DFT results

compound & case & method & result \\
\hline
clean Ni(100) slab & etch step CH3F(g) → CH3 (on 2 Ni) + F (on 2 Ni) (CH3F breaking its C-F bond), surface unit cell of 0.96 nm² & r2SCAN+rVV10 & Bader charge of the reacting C atom at the transition state 0.08 e; Bader charge of the reacting F atom at the transition state -0.66 e \\
otherwise H-covered diamond(001)-2×1 & reaction H(g) + F* → HF(g) (abstraction by a radical) at a surface C atom, a neighbouring C bears H, 1.01 nm² cell & r2SCAN+rVV10 & Bader charge of the reacting C atom at the transition state 0.17 e; Bader charge of the reacting F atom at the transition state -0.60 e; Bader charge of the reacting H atom at the transition state 0.16 e \\
clean Au(111) slab & etch step CH3Cl(g) → CH3 (on 1 Au) + Cl (on 3 Au) (CH3Cl breaking its C-Cl bond), surface unit cell of 1.16 nm² & r2SCAN+rVV10 & Bader charge of the reacting C atom at the transition state -0.06 e; Bader charge of the reacting Cl atom at the transition state -0.39 e \\